Simulation summary

Tl3Bi2InSe6 (space group C2/m) was studied in r²SCAN+rVV10, where its ΔE_hull equals 10 meV/atom, its cohesion energy equals 3.13 eV per atom, its theoretical density equals 7.85 g cm⁻³ and its formation energy E_f calculated with spin–orbit coupling (SOC) equals -0.469 eV per atom. Ca3As2 (space group P-3m1) was studied in r²SCAN+rVV10, where its As 4s orbital occupancy per atom equals 1.8, its mean energy of the filled arsenic 4s states measured from the valence band edge equals -9.50 eV, its As 4p orbital occupancy per atom equals 5.0 and its mean energy of the filled arsenic 4p states measured from the valence band edge equals -1.41 eV. CsUPuO6 (space group Imma) was studied in r²SCAN+U, where its spin splitting between the valence band edges equals 0.62 eV and its onset of opposite-spin states above the bottom of the conduction band equals 0.56 eV. Within DFT-r2SCAN, TiV2Ni (space group P4mm) is found to have a net magnetization of 0.00 Bohr magnetons per atom. Within DFT-HSE06, Ag5BS4 (space group Pmmn) is found to have a computed E_g of 0.43 eV. Within r²SCAN+rVV10 shifted to the HSE06 gap, Cs2PdTeS (space group Imm2) is found to have a n(0) of 2.43, an optical dielectric constant of 5.90, a n(589 nm) of 2.78, a double refraction at long wavelengths of 0.673, a birefringence value (Δn) at λ = 589 nm of 1.162 and a direct absorption onset at α = 1 μm⁻¹ of 2.52 eV. Within DFT-r2SCAN, Th2RuIr3Si4 (space group P-4m2) is found to have an average Bader charge of Th of 1.96 e, an average Bader charge of Ru of -0.86 e, an average Bader charge of Ir of -2.00 e and an average Bader charge of Si of 0.74 e. FePt2Be (space group P4/mmm) was studied in DFT-r2SCAN, where its principal component of the electric field gradient at the iron site equals 4.01 ×10²¹ V/m², its electric field gradient asymmetry η at the iron nucleus equals 0.00, its principal component of the electric field gradient at the beryllium site equals -0.07 ×10²¹ V/m², its electric field gradient asymmetry η at the beryllium nucleus equals 0.00, its abs(C_Q) for Be equals 0.093 MHz and its highest-frequency Be NQR line equals 0.047 MHz.